Simulation summary

Within r2SCAN, the neutral indium self-interstitial in Y6RhIn2 in P-62m (supercell size: 27 atoms) is found to have an electronic DOS in a window of about ±0.4 eV centered on the Fermi energy of 1.015 states/eV per atom.
Iron at the platinum position in Pt2B in P6_3/mmc (1 in every 16 substituted) was studied in HSE06, where its electronic DOS in a window of about ±0.4 eV centered on the Fermi energy equals 0.383 states/eV per atom, its spin polarization around the Fermi energy equals -7.03 %, its net spin magnetic moment per cell equals 3.535 μ_B and its max. atomic spin moment ms equals 3.138 μ_B.
ScGeSb3Te7 in P3m1 was studied in HSE06, where its computed largest Eg near the Fermi energy equals 0.600 eV and its computed HOMO-LUMO gap equals 0.600 eV.
A (001) slab of AuBiO2 (roughly 12 angstroms thick, using the ordered phase's crystallographic axes, outermost bismuth atoms replaced by arsenic) was studied in PBEsol, where its computed Eg equals 1.1 eV.
A neutral vacant zinc site (site 1 of 3) in Sr5Zn6 in Cmmm (supercell size: 33 atoms) was studied in r2SCAN+SOC, where its electronic DOS in a window of about ±0.4 eV centered on the Fermi energy equals 0.799 states/eV per atom.
A neutral vacant magnesium site in half-Heusler MgPtSn (24-site supercell, all Δμ = 0 relative to the elemental phases) was studied in r2SCAN, where its E_f equals 2.4 eV.
Within PET-MAD-S 1.6 (machine-learned potential), a neutral rhodium-on-scandium antisite defect (site 3 of 3) in Sc5Rh4Sn in P4/mmm (40-site supercell, all Δμ = 0 relative to the elemental phases) is found to have an E_f of 1.2 eV.
Within HSE06, AlNbC2 in R-3m is found to have an electronic DOS in a window of about ±0.2 eV centered on the Fermi energy of 0.120 states/eV per atom.
A (001) slab of ScIrAl2 (thickness ≈ 14 Å, indices referred to the ordered cell) was studied in HSE06, where its computed Eg equals 0.0 eV.
Within TM, the (100) surface of LaIrSbO in P4/nmm (8.4 Å film) is found to have an electronic DOS in a window of about ±0.2 eV centered on the Fermi energy of 0.237 states/eV per atom.
Within PBEsol, tantalum at the titanium position in perovskite CaTiO3 in Pnma (12.5% Ta substitution) (remark: doubtful) is found to have a net spin magnetic moment per cell of 0.162 μ_B and a max. atomic spin moment ms of 0.021 μ_B.
A neutral vacant silicon site (14-fold site) in TiTaNi2Si2 in Amm2 (supercell size: 24 atoms) was studied in rev-vdW-DF2, where its electronic DOS in a window of about ±0.4 eV centered on the Fermi energy equals 0.676 states/eV per atom.
TaTi2Ni3Al18 in C2 was studied in SevenNet-l3i5 (machine-learned potential) (remark: doubtful: it relaxed to a cell whose proportions differ from the given one's by over 8%), where its mean atomic volume equals 15 Å³ per atom.
CaTi2Ir3(101) surface in P4/mmm (t_film = 8.7 Å) was studied in r2SCAN+SOC, where its electronic DOS in a window of about ±0.2 eV centered on the Fermi energy equals 0.523 states/eV per atom.
Cadmium at the silver position in Sc3AgIn2 in P-3m1 (1 in every 6 substituted) was studied in r2SCAN, where its energy of substitution equals -0.1 eV.
A 2D sheet of HfVS2Se2 in Cm (number of layers: 2) was studied in HSEsol, where its computed Eg equals 0.0 eV.
ThZr3N4I4 in I4mm was studied in rev-vdW-DF2, where its formation energy equals -1.7 eV/atom.
Within MS1, a neutral vacant cobalt site in Co2AuSe4 in I4_1/amd (supercell size: 28 atoms) is found to have an electronic DOS in a window of about ±0.4 eV centered on the Fermi energy of 0.443 states/eV per atom.
Within PBEsol, BaCa3Pd(10-10) surface in P6_3/mmc (t_film = 21.1 Å) is found to have a work function of 2.6 eV.
Antimony at the zinc position (site 1 of 2) in MgBeZn2Te4 in P3m1 (1 in every 8 substituted) was studied in PBEsol (remark: doubtful: the cell isn't fully relaxed), where its net spin magnetic moment per cell equals 0.883 μ_B and its max. atomic spin moment ms equals 0.262 μ_B.
Within HSE06, MgTlO6I(11-20) surface in P312 (t_film = 7.8 Å) is found to have an EA of 6.5 eV.
The (10-10) surface of Yb3AuIn3Ge2 in P-62m (12.6 Å film) was studied in PBEsol, where its surface energy per unit area equals 0.9 J m⁻².
Within r2SCAN, a (11-20) slab of V2IrC (roughly 7 angstroms thick, using the ordered phase's crystallographic axes, outermost iridium atoms replaced by cobalt) (remark: doubtful) is found to have a spin polarization around the Fermi energy of 21.59 % and a max. atomic spin moment ms of 1.947 μ_B.
HfZrCTe in P-3m1 was studied in r2SCAN+SOC, where its computed Eg equals 0.0 eV.